Ta2VC3 in P-3m1 by GGA-PBE -> ΔHf -0.57 eV/atom